DFT results

Crystal	Symmetry	Case	Theory	Calculated E_g (direct) [eV]
trigonal MgCd₃Se₂Te₂	P3m1	at 8 GPa	GGA-PBEsol	0.680